Simulation summary

| Crystal | Symmetry | System | Theory | Remark | Substitution energy [eV] |
|---|---|---|---|---|---|
| TiAgZn6 | No. 123 | substitutional gold on the zinc site (AuZn) (next to 2 Ag, 2 Ti and 8 Zn), 1 in 24 | PBEsol | - | -0.50 |
| ZrAuAl2 | No. 123 | substitutional lithium on the gold site (LiAu), 1 in 8 | PET-OMAD-S (machine-learned potential) | - | 1.00 |
| CoAl4 | No. 139 | substitutional silicon on the aluminum site (SiAl) (12-fold site), 1 in 36 | r2SCAN | doubtful | 0.54 |
| BaIn2Ir4Sn4 | No. 121 | substitutional gallium on the tin site (GaSn), 1 in 12 | PET-OMat-S (machine-learned potential) | - | 0.02 |
| Cd3Ga2HfO8 | No. 1 | substitutional copper on the cadmium site (CuCd) (site 3 of 3), 1 in 6 | PBEsol | doubtful: it relaxed to a cell whose proportions differ from the given one's by over 8% | 1.42 |
| Mg2AgInS4 | I-42m | Sb substituting for Mg, 1 in 10 | r2SCAN | - | 5.20 |
| Ti6MoFe | No. 139 | substitutional niobium on the molybdenum site (NbMo), 1 in 4 | PBEsol | - | 0.70 |
| LaIrAl3 | I4mm | Zr substituting for La, 1 in 5 | PBEsol | - | 0.99 |
| Tl3PO4 | P63 | Si substituting for P, 1 in 4 | PBEsol | - | 0.92 |
| ZrCo2Zn | No. 225 | substitutional nickel on the cobalt site (NiCo), 1 in 16 | optPBE-vdW | - | -0.13 |
| antiferrodistortive strontium titanium trioxide | - | substitutional calcium on the titanium site (CaTi), 1 in 8 | PET-OMat-S (machine-learned potential) | - | 5.99 |
| Y3AlC3 | No. 51 | substitutional tin on the aluminum site (SnAl), 1 in 4 | MACE-MPA-0 (machine-learned potential) | - | -0.15 |
| Pt5Se6Te4 | No. 164 | substitutional indium on the platinum site (InPt) (next to 3 Se and 3 Te), 1 in 20 | TM | doubtful: it includes the strain energy of another functional's geometry | 0.01 |
| Ba3Pd4Zn4 | I-42m | Au substituting for Zn, 1 in 12 | SevenNet-l3i5 (machine-learned potential) | - | -0.35 |
| W2MoAl8 | C2/m | Cd substituting for Al (next to 7 Al and 5 W), 1 in 24 | SevenNet-0 (machine-learned potential) | doubtful: it relaxed to a cell whose proportions differ from the given one's by over 8% | 1.51 |
| Y6PAs5 | C2/m | Sr substituting for Y (site 1 of 2), 1 in 18 | BLYP | doubtful: it includes the strain energy of another functional's geometry | 1.32 |